Simulation summary

Q: What does r2SCAN meta-GGA give for Rh₂MgSi (space group Fm3̄m)?
A: The calculated bandgap energy is 0.0 eV.